At the SCAN level, a neutral Al-on-Y antisite defect in Y3AlO (space group Pm-3m, #221) (40-atom cell, μi = μi(pure element)) (remark: doubtful: it includes the strain energy of another functional's geometry) shows a defect formation energy of 1.74 eV.